First-principles data

Si(100)-(2×1), with one OH and one H on each dimer, and every OH on the same side of the row, reaction O-H* + MoO2Cl2 → O-MoO2Cl* + HCl, 1.18 nm² cell / r2SCAN+rVV10 (remark: not checked against measurements) / E(adsorbed products) − E(separated reactants) -0.35 eV / overall reaction energy, separated reactants to separated products -0.21 eV / product desorption energy 0.15 eV